Simulation summary

Q: What does vdW-DF-C09 give for a two-dimensional structure of monoclinic Hf2ZrS6 (C2/m) (1 layer)?
A: The electron affinity χ is 5.27 eV.